Computed values

* uncharged aqueous species [NbOBr(OH)<sub>2</sub>(H<sub>2</sub>O)<sub>2</sub>], octahedral, singlet: B3LYP-D4/C-PCM with 12 explicit outer waters mean bond length from Nb to Br 2.733 Å, mean bond length from Nb to oxo 1.741 Å, mean bond length from Nb to hydroxide 1.926 Å, mean bond length from Nb to water 2.308 Å, number of hydrogen bonds donated to the outer waters 6, number of hydrogen bonds accepted from the outer waters 4